## (101) surface of α-cristobalite SiO2 with 4.9 Q³ silanols/nm², band of the skeletal bend at CH bonded to two C and Ru (mixed with the bend of CH bonded to two C and Ru; skeletal bend at Ru bonded to five C and two O; the higher in wavenumber of 2 such; one mode per cell) at the reacting site before the step O-Ru(C5H5)* + HCOOH → O-Ru(O2CH)* + CpH (earlier: RuCp2 binds at O-H and loses Cp as CpH), computational cell 1.6 nm² in area
rev-vdW-DF2 results
remark: not checked against measurements
out-of-plane IR intensity per cell: 1.3 km/mol

## Ru(0001) (clean), band of the C-C stretch of CH3 bonded to C (mixed with the rock of CH3 bonded to C; symmetric N-C stretch of CH bonded to two C and N; the 2nd highest in wavenumber of 4 such; one mode per cell) at the reacting site after the step SiH3(NiPr2) → SiH3* + NiPr2*, computational cell 1.0 nm² in area
PBEsol results
remark: not checked against measurements; the product may have lower forms
out-of-plane IR intensity per cell: 1.1 km/mol

## Co(0001) (clean), band of the antisymmetric Mo-Cl stretch of Cl bonded to Co and Mo (one mode per cell) at the reacting site after the step MoOCl4 → MoOCl3* + Cl*, computational cell 0.8 nm² in area
rev-vdW-DF2 results
remark: not checked against measurements; the product may have lower forms
out-of-plane IR intensity per cell: 0.0 km/mol

## otherwise pristine 2×1-reconstructed silicon (001) surface, band of the antisymmetric Si-H stretch of SiH2 bonded to two Ge (one mode per cell) at the reacting site before the step SiH2* → SiH* + H* (bridging neighbouring atoms of two dimers in one row (Ge and Ge)), computational cell 2.4 nm² in area
rev-vdW-DF2 results
remark: not checked against measurements
out-of-plane IR intensity per cell: 31 km/mol

## bare Ir(111), band of the umbrella of CH3 bonded to N (mixed with the antisymmetric deformation of CH3 bonded to N; 7 modes per cell) at the reacting site after the step Hf(NMe2)4 → Hf(NMe2)3* + NMe2*, 1.0 nm² cell
rev-vdW-DF2 results
remark: not checked against measurements; the product may have lower forms
out-of-plane IR intensity per cell: 2.1 km/mol

## amorphous InGaZnO4 slab bearing 6.9 OH per square nanometer of surface, band of the bend of OH bonded to Ga and In (the higher in wavenumber of 2 such; one mode per cell) at the reacting site after the step O-H* + O-MoO2Cl* → (O)2MoO2* + HCl (earlier: MoO2Cl2 binds at O-H and loses Cl as HCl), computational cell 1.2 nm² in area
r2SCAN+rVV10 results
remark: not checked against measurements; one small patch, and a learned potential made the glass; the product may have lower forms
out-of-plane IR intensity per cell: 5.8 km/mol

## hydroxylated m-HfO2(-111) (2.3 terminal OH and 2.3 μ-OH per nm²), band of the C-C stretch of CH3 bonded to C (2 modes per cell) at the reacting site after the step O-H* + GaEt3 → O-GaEt2* + C2H6, computational cell 1.3 nm² in area
rev-vdW-DF2 results
remark: not checked against measurements; the product may have lower forms
out-of-plane IR intensity per cell: 0.1 km/mol

## bare Rh(111), band of the in-plane vibration of H bonded to three Rh (mixed with the up-and-down vibration of H bonded to three Rh; the higher in wavenumber of 2 such; one mode per cell) at the reacting site after the step SiH2Cl* → SiH2* + Cl* (earlier: SiH2Cl2 dissociates at its bond to Cl), 1.0 nm² cell
rev-vdW-DF2 results
remark: not checked against measurements; the product may have lower forms
out-of-plane IR intensity per cell: 0.4 km/mol